{"compound": "ZnPdY(10-10) surface", "space_group": "P-62m, no. 189", "system": "18.7-Å-thick slab", "method": "r²SCAN", "work function Φ [eV]": 3.17}
{"compound": "AlTi₂O₅", "space_group": "Cmcm, no. 63", "method": "optPBE-vdW", "remark": "doubtful: it includes the strain energy of another functional's geometry", "formation enthalpy [eV per atom]": -3.21}
{"compound": "AgAl7", "space_group": "R-3m", "system": "(11-20) surface, 7.2 Å film", "method": "MACE-MPA-0 (machine-learned potential)", "surface energy σ [J/m²]": 0.88}
{"compound": "GaCuBe₂Te₄", "space_group": "I-42m, no. 121", "system": "Pd_Cu, 1-in-4 replacement", "method": "r²SCAN", "remark": "doubtful", "total spin moment per cell [μB]": 0.334, "largest atomic spin magnetic moment [μB]": 0.131}
{"compound": "In₄Pd₅Hf(110) surface", "space_group": "P4/mmm, no. 123", "system": "9.4-Å-thick slab", "method": "HSE12s", "remark": "doubtful: it includes the strain energy of another functional's geometry", "surface energy σ [J/m²]": 1.00}
{"compound": "Pt₂RhMg₃", "space_group": "P-3m1, no. 164", "system": "neutral Vac_Pt (site 2 of 3), 48 atoms per supercell, pure elements as reference", "method": "HSE", "remark": "doubtful: it includes the strain energy of another functional's geometry", "E_f [eV]": 2.08}
{"compound": "Zn2In2PNO2", "space_group": "Pm", "method": "HSE", "remark": "doubtful: it includes the strain energy of another functional's geometry", "energy of mixing ΔE_mix (reference states: ZnInNO and ZnInPO, both in space group Pmc21) [meV atom⁻¹]": 71.42}
{"compound": "GaZn₂", "space_group": "I4/mmm, no. 139", "method": "r²SCAN", "cell parameter a [Å]": 3.604, "unit-cell parameter c [Å]": 7.382}
{"compound": "Ni₂CoRb₂S₄", "space_group": "Fmmm, no. 69", "system": "neutral Sᵢ, cell size N_atoms = 36", "method": "r²SCAN", "total spin moment per cell [μB]": 4, "largest atomic spin magnetic moment [μB]": 1.064}
{"compound": "Hf6Co4Si3Ge3", "space_group": "Amm2", "method": "r²SCAN", "N(E) within ~0.4 eV of EF [states/eV per atom]": 0.679, "energy of mixing ΔE_mix (reference states: Hf₃Co₂Si₃ and Hf₃Co₂Ge₃, both in space group Cmcm) [meV atom⁻¹]": 3.917}
{"compound": "Ba₂GeP₂", "space_group": "P2₁/c, no. 14", "system": "B_Ge, 1-in-8 replacement", "method": "HSE", "remark": "doubtful", "calculated largest eigenvalue gap in the neighborhood of the Fermi level [eV]": 0.464}
{"compound": "NiPdSb(110) surface", "space_group": "F-43m, no. 216", "system": "4.1-Å-thick slab", "method": "r2SCAN+rVV10", "N(E) within ~0.2 eV of EF [states/eV per atom]": 0.661}
{"compound": "NiCo₄Fe₅", "space_group": "P4/m, no. 83", "method": "PBEsol+DMFT", "largest persistent d-electron local moment in the paramagnet [μB]": 2.298, "max. d-shell μ_inst [μB]": 2.605}
{"compound": "HfZr2Rh2NiAl3", "space_group": "Amm2", "system": "(010) surface, 6.1 Å film", "method": "MACE-MPA-0 (machine-learned potential)", "surface energy σ [J/m²]": 1.82}
{"compound": "Zn₃NiY(001) surface", "space_group": "P2₁/m, no. 11", "system": "13.0-Å-thick slab", "method": "vdW-DF", "work function Φ [eV]": 2.70}
{"compound": "Al₂CuPd", "space_group": "P4/mmm, no. 123", "system": "Pt_Cu, 1-in-8 replacement", "method": "HSE", "N(E) within ~0.4 eV of EF [states/eV per atom]": 0.176}